compound & symmetry & functional & theoretical SOC-corrected band gap [eV] \\
\hline
CsTlPb & Cm & DFT (r2SCAN) & 0.00 \\
SrPd2AlSn & P4/nmm & DFT (r2SCAN) & 0.00 \\